Computed values

Formula & Space group & System & Theory & Remark & Result \\
\hline
low-density amorphous structure of InGaZnO$_{4}$ at 5.53 grams per cubic centimetre & - & O atom (bonded to 2 In and 1 Ga at 1.84 to 2.13 Å), quenched structure 4, no defects & HSE06 on r2SCAN geometries & such values missed their lab check; a learned potential made the glass & quadrupole coupling C_Q of ¹⁷O 4.76 MHz \\
ZrO$_{2}$:Mg (Pca2₁, 3.12% cation-site substitution, 1.56% of O sites vacant for charge balance) & - & (111)-oriented film at +2% biaxial strain, single Zr$_{31}$MgO$_{63}$ special quasirandom structure, lowest unconstrained polarization-switching path found for 32 formula units & DFT (r2SCAN) & not checked against measurements & switching barrier 14.2 meV per formula unit \\
AlN (aluminum nitride) & - & substitutional Au on the Al site (AuAl), best-case growth conditions for incorporation, μ_Au = 0 eV and μ_Al = -2.23 eV with the elemental standard states as zero & r2SCAN with HSE06 band edges & the defect may not keep this charge in a larger cell; an unsure finite-size correction; not checked against measurements & formation energy with Fermi level at valence band top (charge +3) 5.24 eV \\
Ta(HBr)(NH)Br$_{4}$ adsorbed on the N-terminated (10$\bar{1}$1) surface of ε-TaN & - & - & rev-vdW-DF2 & some starts fell apart, so it may be short-lived & net Bader charge on the adsorbate -1.08 e; work function change on adsorption (one adsorbate per 1.12 nm²) -0.21 eV; highest harmonic wavenumber of the adsorbate 3088 cm-1 \\
Sb-doped Si (Fd-3m, 7.7×10²⁰ cm⁻³, 1.56 at.% substitutional Sb) & - & neutral dopants in a periodic supercell, undoped r2SCAN lattice parameters, without SOC & HSE06 on r2SCAN geometries & not checked against measurements & number of free electrons per dopant 1; calculated band gap of the undoped host 1.142 eV \\
amorphous SiO$_{2}$ surface with 4.1 OH nm⁻² & - & etch step (*O)2SiF2 + HF(g) + H2O(g) → (*O)SiF3 + *OH + H2O(g) (HF breaking the Si-O back bond, with H2O as the proton's relay; once the site has reacted with 1 HF), site with one Si atom initially bonded to two F (1.57, 1.57 Å) and two O (1.61, 1.61 Å), 1.45 nm² surface cell & transition-state theory on RPBE//r2SCAN+rVV10 & r2SCAN+rVV10 missed its lab check on barriers; one patch of a glass that a learned potential made; one site of one small amorphous model; the surface is metastable, as it has a lower form & log10 of the rate constant of crossing the barrier in s⁻¹ (from the adsorbed state, 25 °C) -5.9; log10 of the rate constant of crossing the barrier in s⁻¹ (from the adsorbed state, 250 °C) 1.4; log10 of the rate constant of crossing the barrier in s⁻¹ (from the adsorbed state, 600 °C) 5.4 \\
orthorhombic Y$_{3}$Os$_{8}$B$_{6}$ & Fmmm & structure optimized with r2SCAN, axes chosen so that c > b > a & r2SCAN + spin-orbit coupling & - & product ρλ of resistivity and mean free path (constant mean free path, along a) 18.9 ×10⁻¹⁶ Ω m²; product ρλ of resistivity and mean free path (constant mean free path, along b) 26.8 ×10⁻¹⁶ Ω m²; product ρλ of resistivity and mean free path (constant mean free path, along c) 20.8 ×10⁻¹⁶ Ω m²; product ρλ of resistivity and mean free path (constant mean free path, from the conductivity's mean over directions) 21.7 ×10⁻¹⁶ Ω m² \\
free-standing TiO$_{2}$ in the rutile structure (P42/mnm, (101) slab, thickness = 2 cation layers) & - & pristine surface & one-shot HSE06 on r2SCAN+rVV10 orbitals and geometries & not checked against measurements; one-shot gaps come out too wide in this compound; the k-mesh can miss a band edge & electron affinity (from the bulk band edge, mean of both faces) 3.42 eV \\
one Cr atom on defect-free freestanding single-layer 1H-WSe$_{2}$ & - & adsorbed state, 81-atom supercell of the sheet & HSE06+rVV10 on r2SCAN+rVV10 geometries & - & highest filled level relative to the vacuum (on the atom's side) -4.03 eV; lowest empty level relative to the vacuum (on the atom's side) -3.47 eV \\
reaction AlCl2(NCO)(g) + e⁻ → AlCl2⁺(g) + NCO(g) + 2e⁻ & - & - & ωB97M-V//ωB97X-D3(BJ) & not checked against measurements & thermochemical threshold energy at 0 K 12.94 eV \\
HfZrO4 & Pc & F on O's site next to a vacancy of O, polar orthorhombic phase, Hf and Zr in alternate (001) planes, charge 0, spin 1/2, on the O site with 2 Hf and 1 Zr at a mean 2.11 Å and the O site with 2 Hf and 2 Zr at a mean 2.19 Å, about C1 symmetry, nucleus: Zr with 7 O at 2.03 to 2.30 Å, 3.56 Å from the atom with the most spin & DD-PBE0 on HSE06 geometries & hardly checked against measurements for such a metal; much of the isotropic part may be the PAW potential's error; the isotropic part is numerically unsure by about 3 MHz; the orbital term is left out, and may be large; the isotropic part lacks core polarization & isotropic ⁹¹Zr hyperfine coupling a -7.54 MHz \\
hexagonal Ru (ruthenium) & P6$_{3}$/mmc & under uniaxial compression along [0001], all other stress components relaxed & DFT (PBEsol) & - & true compressive stress (at 0.8% compressive strain) 4.92 GPa; true compressive stress (at 2% compressive strain) 12.8 GPa; true compressive stress (at 4% compressive strain) 26.8 GPa; true compressive stress (at 6% compressive strain) 40.8 GPa; true compressive stress (at 8% compressive strain) 54.3 GPa; true compressive stress (at 10% compressive strain) 65.8 GPa \\
antipolar o-HfO$_{2}$ (Pbca) with 3.12% Ba cation substitution compensated by 1.56% vacancies on the O sublattice & - & +3% biaxial strain relative to the polar phase's (111) plane, lowest-energy orientation for this phase, one Hf$_{31}$BaO$_{63}$ SQS cell & DFT (PBEsol) & not checked against measurements & calculated band gap (counting any defect levels) 4.04 eV \\
amorphous HfO$_{2}$ surface with an initial OH density of 6.7 nm⁻², after uptake of 5.0 HCl nm⁻² & - & cell area 1.20 nm² & r2SCAN+rVV10 & a rebuilt layer, which a real surface needn't reach; one patch of a glass that a learned potential made & mean Bader charge before the modification (surface O bonded to 1 H of the added atoms) -1.31 e; mean Bader charge after the modification (surface O bonded to 1 H of the added atoms) -1.28 e; mean length of the intact back bonds to Hf before the modification (surface O bonded to 1 H of the added atoms) 2.162 Å; mean length of the intact back bonds to Hf after the modification (surface O bonded to 1 H of the added atoms) 2.273 Å \\
TiO$_{2}$ anatase & - & (001)-oriented film strained by 50% of its lattice mismatch with SrRuO$_{3}$, I41/amd phase & DFT (PBEsol) & not checked against measurements & lowest zone-center optical phonon (24-atom cell, no LO-TO splitting) 50 cm-1; highest zone-center optical phonon (24-atom cell, no LO-TO splitting) 774 cm-1 \\
amorphous CoSi2 & - & melt-quenched, atoms at rest & r2SCAN + Kubo-Greenwood on PBEsol geometries & this method missed its lab check on glasses; the true value may be far higher, owing to localization; such Si-rich glasses come out far too low; not fully relaxed; a learned potential made the glass & residual resistivity 325 μΩ cm \\
Be and Zr co-doped wurtzite AlN (8.33% and 8.33% of cation sites, respectively) & - & zero external stress, random alloy modelled by one Al$_{40}$Be$_{4}$Zr$_{4}$N$_{48}$ SQS & r2SCAN+rVV10 & this method missed its lab check & optical permittivity perpendicular to c 4.62; optical permittivity along c 4.88 \\
Si (silicon) & - & H–Fe defect pair (H$_{\mathrm{i}}$–Fe$_{\mathrm{i}}$), charge 0, spin 3/2, about Cs symmetry, nucleus: Si with 4 Si at 2.36 to 2.39 Å, 2.94 Å from the atom with the most spin & hybrid DFT (HSE06) & the isotropic part lacks core polarization & isotropic ²⁹Si hyperfine coupling a -10.5 MHz; axial ²⁹Si hyperfine coupling b (A∥ = a + 2b) -0.76 MHz \\
aqueous conversion of [BiF(H2O)7]²⁺ (dodecahedral, singlet) to [BiF(H2O)5]²⁺ (pentagonal pyramidal, singlet) & - & balanced with H2O(l) & ωB97M-V/SMD//B3LYP-D4 with 12 explicit outer waters and a learned potential's vibrations & not checked against measurements; unsure by about 10 kJ/mol & standard Gibbs energy change at 25 °C 5.0 kJ/mol \\
Ga-substituted CaTiO$_{3}$ perovskite (2 Ga replacing Ti, 1 O vacancy, 8-f.u. cell) & - & min-energy config. found, stress = 0, SG Pm & r2SCAN+rVV10 & not checked against measurements & share of O in the valence band edge 0.93; share of Ti in the conduction band edge 0.96 \\
Hf_W substitutional defect in amorphous W$_{2}$N & - & mean value over the sites sampled & DFT (r2SCAN) & not checked against measurements; a learned potential made the glass; some hops don't start from their lowest state; sites were chosen for an easy hop of the host's atom & barrier to hop into a neighbouring W vacancy 0.78 eV \\
Xe + Xe system (two neutral atoms in free space) & - & lowest electronic state found, relative to the separated-atom limit & scalar-relativistic Hartree-Fock & the same calculation in r2SCAN missed its lab check on noble gases' repulsion below 80 eV & interaction energy (1.4 Å apart) 96.79 eV; interaction energy (1.5 Å apart) 72.18 eV; interaction energy (1.6 Å apart) 54.68 eV; interaction energy (1.8 Å apart) 32.25 eV; interaction energy (2 Å apart) 19.58 eV; interaction energy (2.2 Å apart) 11.65 eV \\
cubic TiN (titanium nitride) & Fm$\bar{3}$m & [111] tensile test under a steady hydrostatic tensile preload of 2 GPa, otherwise free to deform, stress and strain zeroed after preloading & DFT (r2SCAN) & past the first instability in r2SCAN & strain enthalpy (at 15% tensile strain) 270.1 meV/atom; strain enthalpy (at 17.5% tensile strain) 360.4 meV/atom; strain enthalpy (at 20% tensile strain) 461.1 meV/atom; strain enthalpy (at 22.5% tensile strain) 571.4 meV/atom; strain enthalpy (at 25% tensile strain) 690.1 meV/atom; strain enthalpy (at 27.5% tensile strain) 816.3 meV/atom \\
one Cl atom filling a single Sc vacancy 4.9 Å beneath the Al/Sc-terminated (111) facet of Al$_{3}$Sc & - & relaxed Cl position: off-site & BEEF-vdW on rescaled rev-vdW-DF2 geometries & the same calculation in rev-vdW-DF2 missed its lab check on pure metals & substitution energy (Cl taken from gaseous HCl minus ½ H2, Sc returned to solid Sc) 4.44 eV \\
organosilicate glass (SiCOH) with CH3/Si = 2/3 (Si$_{27}$C$_{18}$O$_{45}$H$_{54}$ model) & - & reaction Si-O + H2O → Si-OH + H-O of one molecule with one Si-O bond, at the saddle point for breaking one 1.61 Å bond between the attacked Si (bonded to 4 O) and the leaving O (bonded to 2 Si, bond angle 133°), selected for its low transition state & r2SCAN+rVV10 & the glass is a bond-switching model & imaginary wavenumber with the rest of the glass held still 680 cm-1; distance from the attacked Si to the leaving O 1.79 Å; distance from the attacked Si to the molecule's O 1.80 Å; distance from the molecule's O to the transferred H 1.37 Å; distance from the leaving O to the transferred H 1.10 Å \\
a-MoO$_{3}$ surface (4.1 OH nm⁻²) representing the native oxide of molybdenum & - & reaction O-H* + MoO2(acac)2 → O-MoO2(acac)* + Hacac (MoO2(acac)2 = bis(acetylacetonato)dioxomolybdenum), supercell area 1.46 nm², p$_{gas}$ = 10 Pa & transition-state theory on rev-vdW-DF2//r2SCAN+rVV10 & this method missed its lab check on sticking probabilities; a structure isn't fully relaxed; from a constrained structure, not a true saddle; one patch of a glass that a learned potential made; with estimated vibrations & log10 of the net rate per site in s⁻¹, ignoring competing reactions (150 °C) -8.3; log10 of the net rate per site in s⁻¹, ignoring competing reactions (250 °C) -5.5; log10 of the net rate per site in s⁻¹, ignoring competing reactions (350 °C) -5.3; log10 of the net rate per site in s⁻¹, ignoring competing reactions (450 °C) -5.1 \\
gaseous Sn(NH2)3 & - & name: triamidotin & ωB97X-D3(BJ) & - & zero-point energy 2.061 eV \\
gaseous TiCl3(OMe) & - & name: trichloro(methoxo)titanium & ωB97M-V//ωB97X-D3(BJ) & not checked against measurements & vertical ionization energy 11.28 eV; adiabatic ionization energy 10.71 eV; vertical electron affinity 1.65 eV \\
2H-tungsten diselenide & P6$_{3}$/mmc & substitutional Ag on the W site (AgW), using elemental reference phases for the atomic chemical potentials & hybrid DFT (HSE06) & a lower state may be missing; a hybrid suits this metal reservoir poorly; not checked against measurements & formation energy with Fermi level in mid gap 5.71 eV; most stable charge with Fermi level in mid gap -1 e; formation energy with Fermi level at valence band top (charge 0) 5.84 eV; formation energy with Fermi level at valence band top (charge -1) 6.46 eV \\
(10$\bar{1}$4) facet of MgCl$_{2}$ & - & reaction Mg* + 2 Cl* + Hacnac(g) → Mg vacancy + MgCl(acnac)(g) + HCl(g) (acnac = 4-iminopent-2-en-2-olate) at a top Mg atom (originally bonded to 5 Cl), cell area 1.56 nm² & ωB97M-V//r2SCAN+rVV10 & r2SCAN+rVV10 missed its lab check on which materials etch & overall reaction energy per atom removed 2.93 eV \\
4H-silicon carbide & - & substitutional Ga on the Si site (GaSi), 4H polytype, charge 0, spin 1/2, on the hexagonal site of Si, about C1 symmetry, nucleus: Si with 4 C at 1.87 to 1.91 Å, 1.87 Å from the atom with the most spin & PBEsol on HSE06 geometries & rough, as it's sensitive to the k-mesh; the isotropic part lacks core polarization & isotropic ²⁹Si hyperfine coupling a 8.35 MHz; axial ²⁹Si hyperfine coupling b (A∥ = a + 2b) -1.44 MHz \\
CH$_{3}$CC adsorbate on the aluminum-terminated (001) face of θ-CuAl$_{2}$ & - & - & rev-vdW-DF2 & this method missed its lab check; the surface itself rearranges & formation energy (against CH4(g) and H2(g)) 3.64 eV \\